{"formula": "ordered Ga0.6Al0.4As0.2Sb0.8", "sg": "R3m", "case": "[0001] axis strained uniaxially by -0.8%", "xc": "DFT (r2SCAN)", "lowest optical phonon frequency at Γ (imaginary shown as negative) [cm⁻¹]": 35.55}
{"formula": "Sn2S2SeTe", "sg": "P3m1", "case": "-1% uniaxial strain along [1-100]", "xc": "rVV10", "calculated VBM–CBM gap [eV]": 0.00}
{"formula": "TiSiO4 (titanium orthosilicate)", "sg": "Cmmm", "case": "at 5 GPa", "xc": "DFT (PBEsol)", "cell volume per atom [A^3/atom]": 8.9}
{"formula": "Cd4 Hg2 S3 Se2 Te1", "sg": "Cm", "xc": "SG4", "remark": "without LO-TO splitting", "maximum zone-center phonon frequency (no LO-TO splitting) [cm⁻¹]": 280}